crystal & system & theory & remark & result \\
\hline
H-covered Ge(001)-2×1 & reaction SnH4(g) + H* → SnH3* + H2(g) (exchange with a surface group; the two bonds swap partners) at a surface Sn atom next to Ge, 2.56 nm² cell & transition-state theory on HSE06-D3(BJ)//r2SCAN+rVV10 & not checked against measurements & log10 of the rate in s⁻¹ per unoccupied site for gas-phase reactant at 1 Torr crossing the barrier at 300 °C -6.0; log10 of the rate in s⁻¹ per unoccupied site for gas-phase reactant at 1 Torr crossing the barrier at 400 °C -4.6; log10 of the rate in s⁻¹ per unoccupied site for gas-phase reactant at 1 Torr crossing the barrier at 500 °C -3.6; log10 of the rate constant in s⁻¹ from the adsorbed state at 300 °C 0.8; log10 of the rate constant in s⁻¹ from the adsorbed state at 400 °C 2.5; log10 of the rate constant in s⁻¹ from the adsorbed state at 500 °C 3.7 \\
dried amorphous SiO2, with strained, exposed Si and 1.4 free OH per nm² & reaction O-H* + Si2Cl6 → O-Si(SiCl3)Cl2* + HCl (first ligand exchange; SiCl3 = trichlorosilyl), 1.45 nm² surface cell & transition-state theory on HSE06-D3(BJ)//r2SCAN+rVV10 with a CCSD(T) cluster correction & r2SCAN+rVV10 missed its lab check on barriers; one patch of a glass that a learned potential made & log10 of the gas-surface reaction rate per available site (s⁻¹) at a reactant partial pressure of 1 Torr and 100 °C -3.2; log10 of the gas-surface reaction rate per available site (s⁻¹) at a reactant partial pressure of 1 Torr and 200 °C -2.8; log10 of the gas-surface reaction rate per available site (s⁻¹) at a reactant partial pressure of 1 Torr and 300 °C -2.5; log10 of the gas-surface reaction rate per available site (s⁻¹) at a reactant partial pressure of 1 Torr and 400 °C -2.2 \\
H-terminated Ge(100)-(2×1) (one H per dimer atom) & etch step (*Ge)2(*GeH)Ge• + SF4(g) → (*Ge)2(*GeH)GeF + SF3(g) (the dangling bond taking F from SF4), 1.28 nm² supercell & transition-state theory on r2SCAN+rVV10 & this method missed its lab check on barriers; semilocal DFT tends to lower or remove radicals' barriers & log10 of the forward rate per vacant site (s⁻¹) from the gas at a reactant partial pressure of 1 Torr and 25 °C 1.8; log10 of the forward rate per vacant site (s⁻¹) from the gas at a reactant partial pressure of 1 Torr and 250 °C 1.8; log10 of the forward rate per vacant site (s⁻¹) from the gas at a reactant partial pressure of 1 Torr and 600 °C 2.1; log10 of the rate constant in s⁻¹ for reaction from the adsorbed state at 25 °C 4.9; log10 of the rate constant in s⁻¹ for reaction from the adsorbed state at 250 °C 8.3; log10 of the rate constant in s⁻¹ for reaction from the adsorbed state at 600 °C 10.2 \\
(0001)-oriented β-Si$_{3}$N$_{4}$ covered by NH$_{2}$ and NH species at respective areal densities of 6.0 and 6.0 per nm² & etch step (*N)2SiF2 + PF3(g) → (*N)SiF3 + *N(PF2) (PF3 breaking the Si-N back bond; once the site has reacted with 1 HF; the site also has a dative bond to *NH2), 1.50 nm² supercell & transition-state theory on HSE06-D3(BJ)//r2SCAN+rVV10 & r2SCAN+rVV10 missed its lab check on barriers; other bonds change too & log10 of the forward rate per vacant site (s⁻¹) from the gas at a reactant partial pressure of 1 Torr and 25 °C -33.0; log10 of the forward rate per vacant site (s⁻¹) from the gas at a reactant partial pressure of 1 Torr and 250 °C -18.6; log10 of the forward rate per vacant site (s⁻¹) from the gas at a reactant partial pressure of 1 Torr and 600 °C -10.7; log10 of the rate constant in s⁻¹ for reaction from the adsorbed state at 25 °C -28.5; log10 of the rate constant in s⁻¹ for reaction from the adsorbed state at 250 °C -11.5; log10 of the rate constant in s⁻¹ for reaction from the adsorbed state at 600 °C -2.5 \\
hydroxylated α-phase Al$_{2}$O$_{3}$(0001) at 15.3 bridging OH per nm² & reaction O-AlMeCl* + N2O → O-AlCl(OMe)* + N2 (oxidant's insertion; following O-H* + AlMe2Cl → O-AlMeCl* + CH4; the grafted Al is bonded to one O and two OH of the surface), 1.37 nm² surface cell & transition-state theory on RPBE//r2SCAN+rVV10 & not checked against measurements & log10 of the gas-surface reaction rate per available site (s⁻¹) at a reactant partial pressure of 1 Torr and 100 °C -23.5; log10 of the gas-surface reaction rate per available site (s⁻¹) at a reactant partial pressure of 1 Torr and 200 °C -18.1; log10 of the gas-surface reaction rate per available site (s⁻¹) at a reactant partial pressure of 1 Torr and 300 °C -14.5; log10 of the gas-surface reaction rate per available site (s⁻¹) at a reactant partial pressure of 1 Torr and 400 °C -12.0 \\
hydroxylated m-ZrO$_{2}$($\bar{1}$11) surface with 4.5 nm⁻² of bridging OH & reaction O-Zr(OMe)3* + H2O → O-Zr(OH)(OMe)2* + MeOH (co-reactant's ligand exchange; following O-H* + Zr(OMe)4 → O-Zr(OMe)3* + MeOH; the grafted Zr is bonded to two O of the surface), 1.33 nm² surface cell & transition-state theory on rev-vdW-DF2//r2SCAN+rVV10 & r2SCAN+rVV10 missed its lab check on barriers; a higher saddle may lie on the way; the barrier may be largely the molecule's release from another site; the products lie above the transition state & log10 of the gas-surface reaction rate per available site (s⁻¹) at a reactant partial pressure of 1 Torr and 200 °C 3.9; log10 of the gas-surface reaction rate per available site (s⁻¹) at a reactant partial pressure of 1 Torr and 300 °C 3.5; log10 of the gas-surface reaction rate per available site (s⁻¹) at a reactant partial pressure of 1 Torr and 400 °C 3.3; log10 of the rate constant (s⁻¹) for reaction from the adsorbed state at 100 °C 2.4; log10 of the rate constant (s⁻¹) for reaction from the adsorbed state at 200 °C 4.5; log10 of the rate constant (s⁻¹) for reaction from the adsorbed state at 300 °C 5.9 \\
amorphous-phase HfF$_{4}$ & ligand transfer F* + SiCl3(CH3) → Cl* + SiFCl2(CH3), which hands Cl to a top Hf atom (originally bonded to 6 F), surface unit cell of 1.39 nm² & transition-state theory on RPBE//r2SCAN+rVV10 & r2SCAN+rVV10 missed its lab check on barriers; one site of one small amorphous model & base-10 logarithm of the forward rate per unoccupied site in s⁻¹, from the gas at 1 Torr, 150 °C -14.0; base-10 logarithm of the forward rate per unoccupied site in s⁻¹, from the gas at 1 Torr, 250 °C -11.4; base-10 logarithm of the forward rate per unoccupied site in s⁻¹, from the gas at 1 Torr, 350 °C -9.6 \\
GaAs(110) clean surface & reaction H2Se(g) → SeH* + H* (dissociative adsorption; SeH goes to the Ga atom and H to the As atom) at two bonded surface atoms (bare Ga and bare As), surface cell area 1.35 nm² & transition-state theory on r2SCAN+rVV10 & this method missed its lab check on barriers & log10 of the rate in s⁻¹ per unoccupied site for gas-phase reactant at 1 Torr crossing the barrier at 400 °C 2.9; log10 of the rate in s⁻¹ per unoccupied site for gas-phase reactant at 1 Torr crossing the barrier at 550 °C 2.9; log10 of the rate in s⁻¹ per unoccupied site for gas-phase reactant at 1 Torr crossing the barrier at 700 °C 2.8; log10 of the rate constant in s⁻¹ from the adsorbed state at 400 °C 7.6; log10 of the rate constant in s⁻¹ from the adsorbed state at 550 °C 8.6; log10 of the rate constant in s⁻¹ from the adsorbed state at 700 °C 9.3 \\
Cl-terminated m-HfO$_{2}$($\bar{1}$11) (9.2 Cl nm⁻²) & ligand transfer Cl* + Htfac → tfac* + HCl (tfac = trifluoroacetylacetonate), which hands tfac to a top Hf atom (originally bonded to 4 O and 3 Cl), surface unit cell of 1.31 nm² & transition-state theory on rev-vdW-DF2//r2SCAN+rVV10 & r2SCAN+rVV10 missed its lab check on barriers; a higher saddle may lie on the way; a lower path may exist; includes the strain of a crowded layer & base-10 logarithm of the forward rate per unoccupied site in s⁻¹, from the gas at 1 Torr, 150 °C -10.5; base-10 logarithm of the forward rate per unoccupied site in s⁻¹, from the gas at 1 Torr, 250 °C -8.6; base-10 logarithm of the forward rate per unoccupied site in s⁻¹, from the gas at 1 Torr, 350 °C -7.2; log10 of the rate constant (s⁻¹) from the adsorbed state at 150 °C -2.8; log10 of the rate constant (s⁻¹) from the adsorbed state at 250 °C 0.1; log10 of the rate constant (s⁻¹) from the adsorbed state at 350 °C 2.0 \\
Si(111) whose top-layer Si atoms each carry one H & etch step Br2(g) → Br (on a further H) + Br (on a further Si), with the surface's Si-Si and Si-H parted, which frees HBr, with the surface's Si-H formed (the first reaction of Br2 near the Si-Si back bond of (*Si)2SiBr2; once the site has reacted with 1 HBr), surface unit cell of 1.15 nm² & transition-state theory on RPBE//r2SCAN+rVV10 & r2SCAN+rVV10 missed its lab check on barriers; another bond may react more easily & base-10 logarithm of the forward rate per unoccupied site in s⁻¹, from the gas at 1 Torr, 25 °C -14.7; base-10 logarithm of the forward rate per unoccupied site in s⁻¹, from the gas at 1 Torr, 250 °C -7.6; base-10 logarithm of the forward rate per unoccupied site in s⁻¹, from the gas at 1 Torr, 600 °C -3.7 \\
a-Si$_{2}$N$_{2}$O (1.7 NH$_{2}$ nm⁻², 3.4 OH nm⁻², 3.4 NH nm⁻²) & etch step (*O)SiF3 + H2O(g) → *OH + SiF3(OH)(g) (H2O breaking the last Si-O back bond; once the site has reacted with 2 HF; the site also has a dative bond to *NH2), at the Si whose 1.77 Å bond ruptures, initially bound to F at 1.64, 1.64 and 1.67 Å, N at 1.74 Å and O at 1.77 Å, lateral cell area 1.18 nm² & transition-state theory on r2SCAN+rVV10 & this method missed its lab check on barriers; a higher saddle may lie on the way; its edge-sharing tetrahedra may be unusually reactive; one patch of a glass that a learned potential made; one site of one small amorphous model; other bonds change too; the reference surface relaxed to a lower form; the surface is metastable, as it has a lower form & log10 of the forward rate per vacant site (s⁻¹) from the gas at a reactant partial pressure of 1 Torr and 25 °C -16.2; log10 of the forward rate per vacant site (s⁻¹) from the gas at a reactant partial pressure of 1 Torr and 250 °C -8.6; log10 of the forward rate per vacant site (s⁻¹) from the gas at a reactant partial pressure of 1 Torr and 600 °C -4.4; log10 of the rate constant in s⁻¹ for reaction from the adsorbed state at 25 °C -14.9; log10 of the rate constant in s⁻¹ for reaction from the adsorbed state at 250 °C -3.6; log10 of the rate constant in s⁻¹ for reaction from the adsorbed state at 600 °C 2.4 \\
H-terminated GaN(0001)-(2×2) with N adatoms & reaction Zn(C2H5)2(g) + H* → ZnC2H5* + C2H6(g) (exchange with a surface group; the molecule's C atom bonds to the surface group's H atom, and the rest of the molecule stays on the surface) at a surface N adatom, surface cell area 1.05 nm² & transition-state theory on r2SCAN+rVV10 & not checked against measurements; a lower path may exist & log10 of the rate in s⁻¹ per unoccupied site for gas-phase reactant at 1 Torr crossing the barrier at 700 °C -1.9; log10 of the rate in s⁻¹ per unoccupied site for gas-phase reactant at 1 Torr crossing the barrier at 900 °C -1.2; log10 of the rate in s⁻¹ per unoccupied site for gas-phase reactant at 1 Torr crossing the barrier at 1100 °C -0.7; log10 of the rate constant in s⁻¹ from the adsorbed state at 700 °C 6.2; log10 of the rate constant in s⁻¹ from the adsorbed state at 900 °C 7.4; log10 of the rate constant in s⁻¹ from the adsorbed state at 1100 °C 8.3 \\
Si$_{0.5}$Ge$_{0.5}$(100)-(2×1) surface, each dimer atom capped by one F & etch step F2(g) → F (on a further Si and a further Ge) + F (on the site's own Ge), with the surface's Si-Ge parted (the first reaction of F2 near the Ge-Ge back bond of (*Ge)GeF3; once the site has reacted with 2 F2), surface unit cell of 1.22 nm² & transition-state theory on r2SCAN+rVV10 & this method missed its lab check on barriers; a lower path may exist; another bond may react more easily; one random arrangement of the alloy; the saddle may be that of another motion & base-10 logarithm of the forward rate per unoccupied site in s⁻¹, from the gas at 1 Torr, 25 °C 4.9; base-10 logarithm of the forward rate per unoccupied site in s⁻¹, from the gas at 1 Torr, 250 °C 4.3; base-10 logarithm of the forward rate per unoccupied site in s⁻¹, from the gas at 1 Torr, 600 °C 4.1 \\
otherwise clean InP(110) surface & reaction H2(g) + CH3* → H* + CH4(g) (exchange with a surface group; the molecule's H atom bonds to the surface group's C atom, and the rest of the molecule stays on the surface) at a surface In atom, next to an H-covered P atom, in-plane cell area 1.47 nm² & transition-state theory on HSE06-D3(BJ)//r2SCAN+rVV10 & not checked against measurements & log10 of the rate in s⁻¹ per unoccupied site for gas-phase reactant at 1 Torr crossing the barrier at 400 °C -5.6; log10 of the rate in s⁻¹ per unoccupied site for gas-phase reactant at 1 Torr crossing the barrier at 550 °C -4.0; log10 of the rate in s⁻¹ per unoccupied site for gas-phase reactant at 1 Torr crossing the barrier at 700 °C -2.9 \\
4H-polytype SiC(000$\bar{1}$) otherwise covered by H & reaction SiF4(g) → SiF3* + F* (dissociative adsorption) at two neighbouring top atoms (bare C and bare C), surface cell area 0.98 nm² & transition-state theory on HSE06-D3(BJ)//r2SCAN+rVV10 & r2SCAN+rVV10 missed its lab check on barriers; a barrierless path may exist; a lower path may exist; its electronic state is in doubt & log10 of the rate in s⁻¹ per unoccupied site for gas-phase reactant at 1 Torr crossing the barrier at 1100 °C 1.0; log10 of the rate in s⁻¹ per unoccupied site for gas-phase reactant at 1 Torr crossing the barrier at 1350 °C 1.4; log10 of the rate in s⁻¹ per unoccupied site for gas-phase reactant at 1 Torr crossing the barrier at 1600 °C 1.6 \\
otherwise clean InSb(110) & reaction AsH3(g) + CH3* → AsH2* + CH4(g) (exchange with a surface group; the molecule's H atom bonds to the surface group's C atom, and the rest of the molecule stays on the surface) at a surface In atom, a neighbouring Sb bears H, 1.80 nm² cell & transition-state theory on RPBE//r2SCAN+rVV10 & not checked against measurements & log10 of the rate in s⁻¹ per unoccupied site for gas-phase reactant at 1 Torr crossing the barrier at 300 °C -7.9; log10 of the rate in s⁻¹ per unoccupied site for gas-phase reactant at 1 Torr crossing the barrier at 400 °C -6.5; log10 of the rate in s⁻¹ per unoccupied site for gas-phase reactant at 1 Torr crossing the barrier at 500 °C -5.4 \\